DFT results

According to PET-OMat-S (machine-learned potential), Fe6Co6PtNi [No. 99] has an enthalpy of formation of -0.04 eV/atom. According to rigid-ion Morse (force field), Mg3Zn5O8 [No. 6] (+2% uniaxial strain along [001]) has a volume per atom of 11.9 Å³/atom. At the r2SCAN level, CdSnSe2 [No. 187] (at 1.5 GPa) shows an electronic density of states near the Fermi level (within about 0.2 eV) of 0.252 states/eV per atom. According to PET-MAD-S 1.6 (machine-learned potential), Ge9C [No. 160] has a bulk modulus B0 of 74 GPa. According to PBE, Ta2AsP [No. 187] (P-6m2 order with 25% unlike pairs) has a volume per atom of 16.8 Å³/atom. According to SCAN, CdNbSb2 [No. 156] (remark: doubtful: it includes the strain energy of another functional's geometry) has an enthalpy of formation of 0.29 eV/atom. According to r2SCAN+D4, Se [Pmma] (-1.2% biaxial strain in the (100) plane) has an electronic density of states near the Fermi level (within about 0.2 eV) of 0.452 states/eV per atom. According to PBEsol, Ga3AlSb4 [No. 156] (+2.25% shear strain between [1-100] and [11-20]) (remark: doubtful: the gap is so narrow that the bands may be crossed or inverted) has a calculated bandgap energy of 0.03 eV. According to PBEsol, fcc Pt has a bulk modulus B0 of 290 GPa. Measurements on it find a bulk modulus of 282.7 GPa (298 K). According to MACE-MPA-0 (machine-learned potential), Na2CdPbO4 [No. 119] (at 3 GPa) has a GH of 48.67 GPa, a VRH-averaged elastic modulus E of 123.6 GPa, an elastic constant C11 of 187.3 GPa, an elastic constant C12 of 47.88 GPa, an elastic constant C13 of 60.82 GPa and an elastic constant C33 of 111.7 GPa. At the r2SCAN level, σ-Ta2Al (at 10 GPa) shows an electronic density of states near the Fermi level (within about 0.4 eV) of 0.548 states/eV per atom. At the r2SCAN level, Ba2ZrTiO6 [Fm-3m] shows an electron band mass of 0.66 m₀. According to PBE+U, MgPtVO4 [Imma] has an enthalpy of formation of -1.94 eV/atom. At the WC level, VC [P-6m2] shows an electronic density of states near the Fermi level (within about 0.2 eV) of 0.727 states/eV per atom, a mean magnitude of the group velocity on the Fermi surface of 2.765 10⁵ m/s, a DOS spin polarization near EF of -12.25 % and a largest local magnetic moment (spin contribution) of 0.605 Bohr magnetons. At the PBEsol level, CuTa [No. 221] shows an enthalpy of formation of 0.19 eV/atom. At the PBE level, Zn2GaAl3O8 [Cm] (-0.75% biaxial strain in the (001) plane) shows a volume per atom of 10.3 Å³/atom. According to HSE06, a sheet of SnGeS2Se2 has a calculated bandgap energy of 1.13 eV. At the PBE+U level, RbTlCrF6 [No. 74] shows a largest local magnetic moment (spin contribution) of 2.890 Bohr magnetons. According to PBEsol, Ag4FCl3 [P4/mmm] (-0.5% biaxial strain in the (110) plane) has a relative change in the (110) interplanar spacing of 0.606 %. According to PBEsol, ThCr2B6 [No. 71] has an electronic density of states near the Fermi level (within about 0.2 eV) of 0.350 states/eV per atom. According to PBE, PbLa2ZrO6 [P21/c] has a reciprocal of the direction-averaged inverse hole effective mass of 1.681 m₀. At the PBE level, YZr2Ni3Al3 [No. 44] shows an enthalpy of formation of -0.63 eV/atom. At the PBE+D3(BJ) level, Sn2SSe3 [No. 164] (on the lattice of Mo2SSe3) (remark: doubtful) shows an electronic density of states near the Fermi level (within about 0.4 eV) of 0.585 states/eV per atom. According to PBE, TaSiC2 [No. 115] has a bulk modulus B0 of 194 GPa. At the PW91 level, Hg2Mg3S4Se [No. 160] (+2% biaxial strain in the (0001) plane) shows a reciprocal of the direction-averaged inverse hole effective mass of 0.246 m₀, a total energy per atom referenced to zero strain of 5.559 meV atom⁻¹ and an average of the two in-plane principal stresses (tension taken as positive) of 1.703 GPa. At the PBEsol level, BaVO2S [No. 25] (spins alternating (010) planes) shows a magnetization M of 0.00 μB/atom. At the PBE level, NbAl2 [I4/mmm] (at 6 GPa) shows an electronic density of states near the Fermi level (within about 0.2 eV) of 0.670 states/eV per atom and a mean magnitude of the group velocity on the Fermi surface of 4.716 10⁵ m/s. At the r2SCAN level, a sheet of SnGeSb4Te8 (remark: doubtful: the k-points may have missed a band edge, or a crossing of bands) shows a CBM depth below vacuum of 4.10 eV. According to HSE06@PBE, a sheet of Mo2SSe3 (+0.75% biaxial strain in its plane) (remark: doubtful) has an ionization energy of 5.43 eV. According to PBEsol, MgCd4O5 [Cm] (+2% uniaxial strain along [010], other dimensions held) (remark: doubtful: the gap is so narrow that the bands may be crossed or inverted) has a calculated bandgap energy of 0.11 eV. At the PBE0 level, zinc-blende SiGe (+1% biaxial strain in the (001) plane, other dimensions held) shows a calculated bandgap energy of 1.67 eV. Experiment gives Si0.5Ge0.5 (alloy, amorphous) an optical gap of 1.45 eV (film, hydrogenated a-Si,Ge:H, about 50 at.% Ge, glow discharge, Tauc plot). At the rev-vdW-DF2 level, Ba2YNbO6 [Fm-3m] (+2% biaxial strain in the (111) plane) (remark: doubtful: the result may have an error that comes from the set-up or the analysis) shows an electron band mass of 0.64 m₀.